GaAlAs2 in P3m1, Pb substituting for Ga (site 1 of 3), 1 in 12 by MACE-MPA-0+D3(BJ) (machine-learned potential) => substitutional energy 1.42 eV
hexagonal magnesium diboride, As_Mg center, 1 in 18 by r2SCAN+SOC (remark: doubtful) => substitutional energy 2.74 eV
Ti3C2N in C2/m, Hf_Ti center (site 2 of 2), 1 in 15 by AM05 (remark: doubtful: it includes the strain energy of another functional's geometry) => substitutional energy 0.27 eV
LiBaP in P-6m2, Sc substituting for Ba, 1 in 8 by SevenNet-0 (machine-learned potential) => substitutional energy 1.17 eV
2H-gallium(II) sulfide, Sb_S center, 1 in 16 by PET-OMat-S+D3(BJ) (machine-learned potential) => substitutional energy 2.59 eV
Hf2MoPd in P4/mmm, W_Mo center, 1 in 8 by DFT (PBEsol) => substitutional energy 0.38 eV
Ba2Pt3CuGe4 in C222, Al_Pt center (4-fold site), 1 in 9 by optB88-vdW (remark: doubtful: it includes the strain energy of another functional's geometry) => substitutional energy 0.56 eV
Sc6Ru5Sn in C2/m, Lu_Sc center (9-fold site), 1 in 12 by DFT (r2SCAN) => substitutional energy 0.39 eV
Zr3TaCr8 in Cm, Mo_Zr center (next to 12 Cr, 3 Ta and 1 Zr), 1 in 9 by r2SCAN+rVV10 => substitutional energy 0.44 eV
CdZn4O5 in I-4, P_O center (next to 1 Cd and 3 Zn), 1 in 15 by r2SCAN+D4 (remark: doubtful: it includes the strain energy of another functional's geometry) => substitutional energy 4.62 eV
CdCr2S4 in I41/amd, Al substituting for Cd, 1 in 4 by DFT-LDA (remark: doubtful: it includes the strain energy of another functional's geometry) => substitutional energy -0.69 eV
In6Ga2PtO8 in Fm-3m, Co_In center, 1 in 12 by r2SCAN+rVV10 (remark: doubtful: it includes the strain energy of another functional's geometry) => substitutional energy 2.31 eV